SrCaSbI (R3m) | Meep, on r2SCAN with the gap of HSE06 | wire-grid extinction ratio at 193 nm: 22.4 dB | wire-grid transmittance at 193 nm: 27 %